DFT results

transition-state theory on optB88-vdW//r2SCAN+rVV10 predicts that the reaction [C4H9S]* + HfCp2Cl2 → Cl* + [C4H9S]Hf(C5H5)2Cl (HfCp2Cl2 = dichlorobis(cyclopentadienyl)hafnium) at a full inhibitor layer of butanethiol (bound by BuSH → C4H9S* + ½ H2; 6.1 per nm²), less one molecule per cell, on clean tungsten (110) surface (surface cell area 1.48 nm², p = 10 Pa) (remark: not checked against measurements; from a constrained structure, not a true saddle; the reference layer relaxed to a lower form; with estimated vibrations) has a log10(k/s⁻¹) from the adsorbed state at 250 °C of -37.2. transition-state theory on ωB97M-V//r2SCAN+rVV10 gives the reaction Si2H6 → SiH3* + SiH3* on a-HfO2 with an OH site density of 6.7 sites/nm² (surface cell area 1.19 nm², p = 10 Pa) (remark: r2SCAN+rVV10 missed its lab check on sticking probabilities; one patch of a glass that a learned potential made; other bonds change too; with estimated vibrations) a log10(k/s⁻¹) from the adsorbed state at 250 °C of 2.4.